Task: estimate the HSE06 on r2SCAN geometries result for an In atom (bonded to 5 O at 2.08 to 2.31 Å) in amorphous InGaZnO4 (defect-free, quenched sample 7) (remark: such values missed their lab check, which had only other elements; a learned potential made the glass).
Answer: quadrupole coupling C_Q of ¹¹⁵In 179 MHz